Calculated properties

Calculations on B$_{2}$Al$_{4}$P$_{5}$As (space group P3m1) (under biaxial strain of -0.75% in the (0001) plane) with r2SCAN (remark: without LO-TO splitting) yield a highest Γ-point phonon frequency of 713 cm^-1.